With DFT-PBEsol, we obtain for AgF2H (R-3m) a stiffness matrix element C33 of 71.94 GPa, a stiffness matrix element C44 of 3.49 GPa, a VRH Poisson's ratio of 0.468, a vL (polycrystal) of 3.364 km/s, a speed of sound (shear waves, polycrystal) of 0.820 km/s and an elastic-constant Debye temperature TD of 116.1 K.

Calculations on Cs2 Sc1 Te4 Y1 (P-3m1, #164) with DFT-HSE06 yield a stiffness matrix element C33 of 56.82 GPa, a stiffness matrix element C44 of 18.12 GPa, a VRH Poisson's ratio of 0.254, a vL (polycrystal) of 3.232 km/s, a speed of sound (shear waves, polycrystal) of 1.856 km/s and an elastic-constant Debye temperature TD of 183.0 K.

With DFT-PBEsol, we obtain for Au6 Mg1 Ta1 (P4/mmm, #123) a stiffness matrix element C33 of 175.2 GPa, a stiffness matrix element C44 of 49.29 GPa and a VRH Poisson's ratio of 0.420.

With DFT-r2SCAN, we obtain for Mo5W4Al (P4/mmm) (on the lattice of Ta5W4Al) a stiffness matrix element C33 of 282.1 GPa, a stiffness matrix element C44 of 72.94 GPa, a VRH Poisson's ratio of 0.305, a vL (polycrystal) of 4.989 km/s, a speed of sound (shear waves, polycrystal) of 2.642 km/s and an elastic-constant Debye temperature TD of 343.4 K.

Calculations on La2 Mg1 O6 Si1 (R-3, #148) with GAM yield a stiffness matrix element C33 of 310.9 GPa, a stiffness matrix element C44 of 60.13 GPa, a VRH Poisson's ratio of 0.337, a vL (polycrystal) of 6.061 km/s, a speed of sound (shear waves, polycrystal) of 3.005 km/s and an elastic-constant Debye temperature TD of 445.0 K.

Calculations on C4 Nb2 W1 Zr1 (R3m, #160) with DFT-r2SCAN yield a stiffness matrix element C33 of 548.8 GPa, a stiffness matrix element C44 of 234.0 GPa, a VRH Poisson's ratio of 0.223, a vL (polycrystal) of 7.942 km/s, a speed of sound (shear waves, polycrystal) of 4.741 km/s and an elastic-constant Debye temperature TD of 694.4 K.

Calculations on TiPt2S2Se4 (P3m1) (at 0.5 GPa) with rVV10 yield a stiffness matrix element C33 of 45.79 GPa, a stiffness matrix element C44 of 20.24 GPa and a VRH Poisson's ratio of 0.270.

Calculations on K2 Nb1 S4 V1 (P-6m2, #187) with DFT (LDA) yield a stiffness matrix element C33 of 186.3 GPa, a stiffness matrix element C44 of 52.40 GPa, a VRH Poisson's ratio of 0.234, a vL (polycrystal) of 6.259 km/s, a speed of sound (shear waves, polycrystal) of 3.689 km/s and an elastic-constant Debye temperature TD of 463.4 K.

With DFT-PBEsol, we obtain for Al2 Ge1 Mg1 O6 (R3, #146) a stiffness matrix element C33 of 389.0 GPa, a stiffness matrix element C44 of 116.1 GPa, a VRH Poisson's ratio of 0.253, a vL (polycrystal) of 9.196 km/s, a speed of sound (shear waves, polycrystal) of 5.288 km/s and an elastic-constant Debye temperature TD of 837.4 K.

Calculations on Ir4 Mg3 Si1 (I4/mmm, #139) with DFT-r2SCAN yield a stiffness matrix element C33 of 292.0 GPa, a stiffness matrix element C44 of 106.1 GPa, a VRH Poisson's ratio of 0.265, a vL (polycrystal) of 5.073 km/s, a speed of sound (shear waves, polycrystal) of 2.869 km/s and an elastic-constant Debye temperature TD of 394.2 K.

With DFT-HSE06, we obtain for TaAg2Al5 (I4/mmm) a stiffness matrix element C33 of 124.4 GPa, a stiffness matrix element C44 of 61.08 GPa, a VRH Poisson's ratio of 0.248, a vL (polycrystal) of 5.169 km/s, a speed of sound (shear waves, polycrystal) of 2.992 km/s and an elastic-constant Debye temperature TD of 388.7 K.

With DFT-PBEsol, we obtain for WIrNi2 (I4/mmm) a stiffness matrix element C33 of 379.1 GPa, a stiffness matrix element C44 of 175.7 GPa, a VRH Poisson's ratio of 0.319, a vL (polycrystal) of 5.365 km/s, a speed of sound (shear waves, polycrystal) of 2.766 km/s and an elastic-constant Debye temperature TD of 396.4 K.